ordered Mg₀.₂Zn₀.₈Pt (P4/mmm, no. 123) by DFT-PBEsol (remark: without LO-TO splitting) → highest phonon wavenumber at q = 0 (without LO–TO splitting) 302 1/cm